DFT results

DFT-PBEsol predicts that neutral H in an interstitial position (H<sub>i</sub>) in Ge1 Hf1 Pt1 in P31m, trigonal (27-atom cell) has an electronic density of states near the Fermi level (within about 0.4 eV) of 0.347 states/eV per atom. DFT-PBEsol gives Ti on the Sc site (Ti<sub>Sc</sub>) (site 2 of 3) in C2 Hf1 Sb2 Sc3 in P3m1, trigonal (1 in 12) an electronic density of states near the Fermi level (within about 0.4 eV) of 0.439 states/eV per atom. PBEsol+D3(BJ) predicts that the (001) face of Ba2 F6 Pb1 in Immm, orthorhombic (12.8 Å film) (remark: doubtful: it includes the strain energy of another functional's geometry) has a surface formation energy of 0.63 J/m^2. HISS predicts that the (101) surface of Nb3Pd2 in I4/mmm (5.5 Å film) has an electronic density of states near the Fermi level (within about 0.2 eV) of 0.593 states/eV per atom. vdW-DF-cx gives the (100) face of Ge1 La1 P1 Pd1 in P4/nmm, tetragonal (6.2 Å film) an electronic density of states near the Fermi level (within about 0.2 eV) of 0.568 states/eV per atom. DFT-r2SCAN predicts that the neutral Ti vacancy (V<sub>Ti</sub>) (site 2 of 3) in Nb1 O12 Ti5 in C2/m, monoclinic (36-atom cell) has an average outward displacement of the defect's nearest neighbors of 0.149 Å and a largest displacement magnitude among host-lattice atoms of 0.235 Å. HSE03+SOC predicts that the (10-10) surface of SrCaGe in P-62m (13.9 Å film) (remark: doubtful: it includes the strain energy of another functional's geometry) has a surface formation energy of 0.67 J/m^2. DFT-PBEsol gives the (010) surface of Sr2SbSnP in P21/m (17.6 Å film) a surface formation energy of 0.64 J/m^2. r2SCAN+D4 predicts that As2 Cs2 Ga2 O1 in C2/m, monoclinic has an average electron effective mass of 0.30 m0. DFT-HSE06 gives Ge substituting for Al (next to 6 Al and 6 Rh) in Rh2Al5 in P63/mmc (1 in 20) an electronic density of states near the Fermi level (within about 0.4 eV) of 0.192 states/eV per atom. DFT-r2SCAN gives La1 Lu1 O6 Sc2 in Imm2, orthorhombic an a-axis lattice constant of 5.679 Å, a b-axis lattice constant of 8.062 Å and a c-axis length of 5.582 Å. DFT-r2SCAN predicts that the (100) face of Fe10 Si1 in C2/m, monoclinic (5.0 Å film) has a magnetization M of 2.65 μ_B/atom.